r2SCAN predicts that LaPt6Ge3Si (space group No. 187) has a N(E) within ~0.4 eV of EF of 0.371 states/eV per atom.

r2SCAN gives the (10-10) Fe2Co3Ge surface (space group No. 164) (10.3 Å film) a work function of 4.09 eV.

optB86b-vdW gives a neutral Ni monovacancy (V_Ni) (next to 8 Al, 1 Ir and 5 Ni) in IrPt2Ni3Al6 (space group No. 99) (48-atom cell) (remark: doubtful: a reported test of magnetic order or of stability may not show what is said of it) a N(E) within ~0.4 eV of EF of 0.358 states/eV per atom.

r2SCAN gives the (110) TiRhCuSn surface (space group No. 216) (6.6 Å film) a mean nearest-neighbor separation of 2.604 Å, a film thickness measured between the outermost atomic centers of 4.876 Å and a min. internuclear distance of 2.537 Å.

HSE06 predicts that the (101) MgIn2Po4 surface (space group No. 121) (11.4 Å film) has a calculated direct gap Eg,dir of 1.180 eV.

r2SCAN gives Sc2Co3Ge (space group P63/mmc) a formation energy of -0.41 eV/atom.

r2SCAN+rVV10 predicts that substitutional Sn on the Ga site (Sn_Ga) (site 1 of 2) in BaGa2O4 (space group No. 9) (1 in 8) has a total magnetization of the cell of 1 μ_B and a maximum spin magnetic moment on a single atom of 0.157 μ_B.

r2SCAN predicts that BaMgSi (space group No. 62) has a Hill-averaged shear modulus GH of 23.29 GPa, an isotropic Young's modulus in the Voigt–Reuss–Hill (VRH) scheme of 57.41 GPa, a Poisson's ratio (Hill) of 0.233, a longitudinal acoustic velocity (polycrystalline average) of 4.205 km s⁻¹, a transverse wave speed cT in a polycrystalline solid of 2.482 km s⁻¹ and an elastic Debye temperature θD of 270.3 K.

r2SCAN predicts that the (100) surface of LaAuN (space group P4/nmm) (5.5 Å film) has a N(E) within ~0.2 eV of EF of 0.256 states/eV per atom.

HSE06 predicts that Y substituting for La in LaGe2TaO8 (space group I-4) (1 in 4) has a calculated largest gap near EF of 4.890 eV and a calculated E_LUMO − E_HOMO of 4.890 eV.

PBEsol predicts that substitutional Cu on the Ge site (Cu_Ge) in Ca3ZnAl3Ge2 (space group No. 157) (1 in 6) has a N(E) within ~0.4 eV of EF of 0.343 states/eV per atom.

HSE06 predicts that substitutional La on the Sr site (La_Sr) in SrCaBi6 (space group No. 123) (1 in 4) (remark: doubtful) has a N(E) within ~0.4 eV of EF of 0.487 states/eV per atom.